amorphous InGaZnO$_{4}$ with a low mass density of 4.75 g cm⁻³, O atom (bonded to 1 In, 1 Ga and 1 Zn; 3.70 Å from the defect) at an O vacancy holding two H (charge +2; as one H on metal and a hydroxyl; the missing O was bonded to 2 In and 1 Ga; nearest metals Ga at 1.7 Å, In at 2.0 Å, In at 2.4 Å, Ga at 3.3 Å and Zn at 3.8 Å) by HSE06 on r²SCAN geometries (remark: such values missed their lab check; a learned potential made the glass) => ¹⁷O quadrupolar coupling constant C_Q 5.97 MHz
the aqueous cleavage of the Ge-O bond of Ge(OH)F2-OGe(OH)3 (a cluster model of GeO2) by H3PO4, 3 further explicit waters, etchant at 1 mol/L, associative path by ωB97M-V/SMD//B3LYP-D4 (remark: this method missed its lab check) => relative electronic energy of intermediate 3 (adduct, separated reactants as zero) -95.0 kJ/mol, electronic energy of the fourth transition state relative to the separated reactants (2 H transfers) -71.5 kJ/mol, electronic energy change from the separate reactants to the fourth intermediate (adduct) -85.3 kJ/mol, electronic energy of the fifth saddle point (breaking of the germanium–oxygen bond) measured from the separated-reactant limit -76.0 kJ/mol, product complex (PC) electronic energy relative to infinitely separated reactants -90.7 kJ/mol
(Mg, Zr)-codoped w-AlN with Mg on 8.33% and Zr on 8.33% of cation sites, (0001) film, -3% epitaxial strain, one Al$_{40}$Mg$_{4}$Zr$_{4}$N$_{48}$ SQS supercell by r2SCAN (remark: the same calculation in r2SCAN+rVV10 missed its lab check) => ε$_{∞}$,⊥ 4.53, ε$_{∞}$,∥ 4.80
an isolated pair of neutral Be and Fe atoms, lowest electronic state found, relative to the separate atoms by scalar-relativistic r²SCAN (remark: not checked against measurements) => pair interaction energy at an interatomic distance of 1.4 Å 1.933 eV, pair interaction energy at an interatomic distance of 1.5 Å 0.828 eV, pair interaction energy at an interatomic distance of 1.6 Å 0.108 eV, pair interaction energy at an interatomic distance of 1.8 Å -0.972 eV, pair interaction energy at an interatomic distance of 2 Å -1.343 eV
substrate-free MoS$_{2}$ monolayer with sulfur vacancies on 1/16 of its top-face S sites and adsorbed C$_{2}$H$_{4}$, non-dissociative adsorption, θ = 0.72 nm⁻² by r²SCAN+rVV10 => net QTAIM charge of the adsorbate 0.00 e, adsorption-induced vacuum level shift -0.01 eV
c-silicon, complex of B on a lattice site and S on a lattice site ($\mathrm{B_{Si}}$–$\mathrm{S_{Si}}$), charge +1, C3v symmetry, atom: the defect's B, with 3 Si as neighbours by r2SCAN => maximum eigenvalue of the atom's 3×3 on-site Hessian block (all other atoms frozen) 15.8 eV/Å², second-largest eigenvalue of the single-atom Hessian (all other atoms frozen) 15.7 eV/Å², minimum principal value of the onsite force-constant tensor Φ$_{ii}$ (all other atoms clamped) 4.45 eV/Å²
native copper oxide modeled as Cu$_{2}$O(100) with 5.6 bridging OH nm⁻², reaction [C2H3O2]* + Hf(NMe2)4 → NMe2* + [C2H3O2]Hf(NMe2)3* (Hf(NMe2)4 = tetrakis(dimethylamido)hafnium) at a full inhibitor layer of acetic acid (bound by AcOH + OH* → C2H3O2* + H2O; 5.6 per nm²), 10 Pa gas pressure, 1.43 nm² cell by transition-state theory on r²SCAN+rVV10 (remark: not checked against measurements; an unconfirmed saddle; in the adsorbed product the ligand only bridges to the surface; the product can fall back, so it assumes a further step that takes 1 s; with estimated vibrations) => log10 of the net turnover frequency in s⁻¹ at 150 °C, neglecting competing reactions -16.2, log10 of the net turnover frequency in s⁻¹ at 250 °C, neglecting competing reactions -16.9, log10 of the net turnover frequency in s⁻¹ at 350 °C, neglecting competing reactions -17.4
4H-SiC [P63mc], Rh on Si's site, 4H polytype, hexagonal (h) Si site, charge +1 by PBEsol (partly with r²SCAN force constants) + T-matrix (remark: not checked against measurements; the defect's scattering is probably a little low; a weak resonance can come from the cell's size; from a small supercell, whose images affect the defect strongly) => frequency of resonant phonon scattering 4.2 THz
diffusion of the Si vacancy in bulk fluorite CoSi2 by r2SCAN (remark: not checked against measurements) => E$_{m}$ 1.91 eV
gas-phase dissociative ionization e⁻ + GeMeCl → GeMe⁺ + Cl + 2 e⁻ by B2GP-PLYP-D3(BJ)//ωB97X-D3(BJ) (remark: not checked against measurements) => thermodynamic threshold energy at 0 K 11.09 eV
pristine Ru(0001), Cl atom (in CH3Cl2Si; bonded to Si, and to Ru of the surface; one of 2 alike) of reacted SiMeCl3 (split into CH3Cl2Si (on Ru) and Cl (on Ru)), at a coverage of 0.99/nm² by RPBE ΔSCF on r²SCAN+rVV10 geometries (remark: its lab check passed, but had no case like this; other products may be lower) => Cl 2p3/2 core-level binding energy relative to E$_{F}$ (calibrated against one experimental peak) 199.13 eV
bare (100) face of TiN, reaction MoOF4 → MoOF3* + F* at a full inhibitor layer of butanethiol (bound by BuSH → C4H9S* + ½ H2; 5.6 per nm²), slab cell with a surface area of 1.78 nm² by r²SCAN+rVV10 (remark: not checked against measurements; other bonds change too; the inhibitors move aside, over an unknown barrier; the reference layer relaxed to a lower form; the top may be a constrained point on the way into the layer) => apparent activation energy relative to the separated reactants 0.52 eV, ΔE$_{TS}$ = E$_{TS}$(with inhibitor) − E$_{TS}$(without inhibitor), best site on each surface 4.57 eV
surface step CH$_{3}$CH(CH$_{3}$)CH$_{3}$(ads) → CH$_{3}$C(CH$_{3}$)CH$_{3}$(ads) + H(ads) on CsCl-structured RuSi(110) with mixed Ru/Si termination by harmonic transition-state theory on rev-vdW-DF2 (remark: this method missed its lab check on barriers) => base-10 logarithm of the forward reaction rate constant in s⁻¹ at 200 °C -0.4, base-10 logarithm of the forward reaction rate constant in s⁻¹ at 300 °C 1.8, base-10 logarithm of the forward reaction rate constant in s⁻¹ at 400 °C 3.3, log10(k$_{rev}$/s⁻¹) at 300 °C, per site at unit coverages 7.5, log10 of the reactive sticking coefficient at 300 °C -9.6
CHC adsorbed on the Rh(211) surface by rev-vdW-DF2 => net atoms-in-molecules (AIM) charge of the adsorbate -0.48 e, Δφ on adsorption at 1.07 nm² per adsorbate -0.15 eV, wavenumber of the stiffest harmonic adsorbate mode 2975 cm⁻¹
the gas-phase dissociation Ru(C6H6)(cod)⁺ → Ru(cod)⁺ + C6H6, cod: 1,5-cyclooctadiene by ωB97M-V//ωB97X-D3(BJ) (remark: not checked against measurements) => D(0 K) 2.51 eV
ZrRuP (zirconium ruthenium phosphide) [Pnma], structure optimized with r2SCAN, axes chosen so that c > a > b by HSE06 => areal ballistic conductance for transport normal to the (111) plane 0.404 ×10¹⁵ S/m²
reaction Al(N(CH3)2)2(iPr-amd)* → Al(N(CH3)2)2* + iPr-amd* on Al/Ni-terminated NiAl(110), iPr-amd: N,N'-diisopropylacetamidinate by harmonic transition-state theory on RPBE//rev-vdW-DF2 (remark: the barrier may be too low, as DFT didn't follow the whole path) => log10(k$_{rev}$/s⁻¹) at 300 °C, per site at unit coverages 2.3, log10 of the reactive sticking coefficient at 300 °C -23.8
amorphous In-Ga-O with In:Ga = 3:1, O atom (bonded to 2 In and 1 Ga; 3.15 Å from the defect) at an O vacancy (charge 0; the missing O was bonded to 2 In and 1 Ga; nearest metals Ga at 1.6 Å, In at 2.0 Å, In at 2.2 Å, Ga at 3.0 Å and In at 3.5 Å) by HSE06 on r²SCAN geometries (remark: such values missed their lab check; a learned potential made the glass; the sign means little, as η is near 1) => ¹⁷O quadrupolar coupling constant C_Q 4.78 MHz
monoclinic gallium oxide, complex of a Mg substitutional on Ga and an interstitial H atom ($\mathrm{Mg_{Ga}}$–$\mathrm{H_{i}}$), net charge 0, gallium site of coordination number 6, defect symmetry C1 by HSE06 at r²SCAN's lattice => length of the defect's H-O bond 0.974 angstrom, H···O distance from the defect H atom to the nearest acceptor it points toward 1.93 angstrom
zinc-blende AlAs [F-43m], Ta on Al's site, neutral, 2 unpaired electrons by PBEsol (partly with r²SCAN force constants) + T-matrix and Boltzmann transport (remark: the same calculation in r2SCAN missed its lab check; leaves out scattering by the defect's spin or reorientation) => lattice thermal conductivity at 300 K for a defect concentration of 1 × 10¹⁷ cm⁻³ 69.9 W/m·K, lattice thermal conductivity κ$_{L}$ (300 K, 1e18 defects/cm³) 65.8 W/m·K, lattice heat conductivity for 1 × 10¹⁹ defects per cubic centimeter at 300 K 50.5 W/m·K, 300 K lattice thermal conductivity at a defect density of 1E20 cm-3 24.9 W/m·K, phonon thermal conductivity at 300 K and a defect density of 1 × 10²¹ cm⁻³ 8.40 W/m·K
amorphous Al2O3 with 7.2 OH per nm², reacted atomic O (turned into HO2 (with OH from the slab, on Al)), coverage 0.90 per nm² by r²SCAN on r²SCAN+rVV10 geometries (remark: one small patch, and a learned potential made the glass; the surface is metastable, as it has a lower form; other products may be lower) => E$_{vac}$(with adsorbate) − E$_{vac}$(without adsorbate) 0.19 eV
a-SiO$_{2}$ with an OH site density of 4.1 sites/nm², reaction O-H* + Ru(EtCp)2 → O-Ru(EtCp)* + EtCpH (Ru(EtCp)2 = bis(ethylcyclopentadienyl)ruthenium) at a full inhibitor layer of dichlorodimethylsilane (bound by SiMe2Cl2 + H* → SiC2H6Cl* + HCl; 2.8 per nm²), slab cell with a surface area of 1.45 nm² by optB88-vdW//r²SCAN+rVV10 (remark: not checked against measurements; one patch of a glass that a learned potential made; the slab has a lower form) => apparent activation energy relative to the separated reactants 1.25 eV, transition-state energy relative to the adsorbed state 2.10 eV, reaction energy with the products still adsorbed, referenced to the separated reactants 0.89 eV, overall reaction energy, separated reactants to separated products 1.83 eV
an extra Ag atom in amorphous As2Se3, Fermi level at mid-gap by PBEsol on r²SCAN geometries (remark: the same calculation in r2SCAN missed its lab check; a learned potential made the glass; no lower charge was tried; the guest binds to a flaw of the glass in some cells) => equilibrium charge state -1 e
surface reaction SiH$_{3}$Cl(ads) → SiH$_{3}$(ads) + Cl(ads) on Ni/Si-terminated NiSi(111) with 2.6 Si adatoms per nm², lateral cell area: 1.16 nm² by harmonic transition-state theory on RPBE//rev-vdW-DF2 (remark: the path may rise further; only an estimate, as no saddle converged) => log10(k$_{rev}$/s⁻¹) at 300 °C, per site at unit coverages -2.1, log10 of the reactive sticking coefficient at 300 °C -12.4